formula; symmetry; method; ε2 at 0.5 eV excluding the intraband (Drude) term; ε2 at 0.75 eV excluding the intraband (Drude) term; ε2 at 1 eV excluding the intraband (Drude) term; ε2 at 1.25 eV excluding the intraband (Drude) term; ε2 at 1.5 eV excluding the intraband (Drude) term; ε2 at 2 eV excluding the intraband (Drude) term
orthorhombic Sr₆Zn₅In; No. 65; r2SCAN meta-GGA; 68; 44; 21; 12; 11; 12